First-principles data

| crystal | space group | case | method | remark | result | experiment |
|---|---|---|---|---|---|---|
| Fe2P2O7 | P21/c | (010) surface, 9.8 Å film | HSE | - | EA 2.41 eV | - |
| TiPdIn | P63/mmc | neutral N interstitial, 36-atom cell, from the pure elements | optB88-vdW | doubtful: it includes the strain energy of another functional's geometry | energy of formation -0.14 eV | - |
| tetragonal RhCu2In | P4/mmm | - | r²SCAN+SOC | - | D(E) averaged from about 0.4 eV below to about 0.4 eV above E_F 0.270 states/eV per atom | - |
| tetragonal CoGa5 | I4/mcm | V_Ga^{×} (9-fold site), supercell of 24 atoms, under cobalt-rich conditions | PET-OMat-S (machine-learned potential) | - | energy of formation 0.39 eV | - |
| orthorhombic Hf3TaSiGe | Aem2 | - | PET-MAD-S 1.6 (machine-learned potential) | - | formation energy from the elements -0.68 eV per atom | - |
| TeAsCl | - | V_Cl^{×} in a sheet, 36-atom simulation cell | SCAN+rVV10 | - | net μ_spin per cell 1 μB; largest on-site spin moment 0.091 μB | - |
| monoclinic In4TeS3 | Pm | V_In^{×} (site 1 of 4), 32-site supercell, all Δμ = 0 relative to the elemental phases | GGA-PBEsol | - | energy of formation 2.99 eV | - |
| monoclinic Nb2Te3 | P21/m | V_Te^{×} (3-fold site), 30-atom simulation cell | HSE12s | - | D(E) averaged from about 0.4 eV below to about 0.4 eV above E_F 0.398 states/eV per atom | - |
| monoclinic YGaO3 | C2/c | Cl_O (site 1 of 3), substitution level 1/24 | r²SCAN | - | net μ_spin per cell 1 μB; largest on-site spin moment 0.070 μB | - |
| tetragonal TaVO5 | P4/n | Mo_Ta, substitution level 1/4 | r²SCAN | - | net μ_spin per cell 1 μB; largest on-site spin moment 0.366 μB | - |
| hexagonal Cs2AgAuTe2 | P-6m2 | - | GGA-PBEsol | - | bulk modulus K 29 GPa | - |
| Ga2AlAsSe3 | Cm | (010) surface, 5.8 Å film | GGA-PBEsol | doubtful: the cell's symmetry or starting geometry may have kept it from a lower structure | E_surf 0.56 J m-2 | - |
| rhombohedral InGa4NAs4 | R3m | Al_Ga (site 1 of 4), substitution level 1/16 | AM05 | - | calculated electronic gap between occupied and empty levels 0.000 eV | - |
| monoclinic Mg2Cd2STe3 | C2 | As_Te (site 2 of 2), substitution level 1/12 | DD-r²SCANH | doubtful | calculated maximum bandgap in the neighbourhood of the Fermi energy 1.287 eV | - |
| NbIr | P4/mmm | (101) surface, 9.1 Å film | HISS | - | calculated band gap 0.00 eV | bulk NbIr (phase not stated): band gap 0 eV (a metal, no gap) |
| rhombohedral La2PdZnO6 | R-3 | V_La^{×}, 30-site supercell, all Δμ = 0 relative to the elemental phases | HSE | - | energy of formation 13.17 eV | - |
| rhombohedral Ca4Pt3 | R-3m | V_Pt^{×} (site 2 of 2), 28-atom simulation cell | r²SCAN | - | D(E) averaged from about 0.4 eV below to about 0.4 eV above E_F 0.401 states/eV per atom | - |
| tetragonal InAlSb2 (100) surface | P-4m2 | 6.7 Å thick | HSE | - | EA 4.51 eV | - |
| triclinic Al7As2Sb5 | P1 | - | r²SCAN | - | calculated maximum bandgap in the neighbourhood of the Fermi energy 0.780 eV; calculated electronic gap between occupied and empty levels 0.780 eV | - |
| La3BiO6 | R-3 | Br substituting for O (site 2 of 2), 1 in 24 | r²SCAN+D3(BJ) | - | calculated maximum bandgap in the neighbourhood of the Fermi energy 1.531 eV; calculated electronic gap between occupied and empty levels 1.027 eV | - |
| Ti4AuInC2 | P-6m2 | (11-20) surface, 7.7 Å film | r²SCAN | - | mean nearest-neighbour distance 2.258 Å; film thickness (nucleus to nucleus) 6.583 Å; closest atom–atom distance 2.007 Å | - |
| monoclinic calcium fluorotitanate (100) surface | C2/m | 12.3 Å thick | HSEsol | - | calculated direct gap E_g,dir 6.778 eV | - |
| monoclinic Mo4S3Se3Te2 | Cm | V_S^{×} (site 3 of 3), 24-atom simulation cell | HSE06+D3(BJ) | - | calculated maximum bandgap in the neighbourhood of the Fermi energy 0.386 eV; calculated electronic gap between occupied and empty levels 0.386 eV | - |
| monoclinic SnSi11 | Pm | V_Si^{×} (site 7 of 11), 24-atom simulation cell | GGA-PBEsol | - | average outward breathing displacement of the defect's nearest neighbours -0.583 Å; largest displacement magnitude among host-lattice atoms 2.100 Å | - |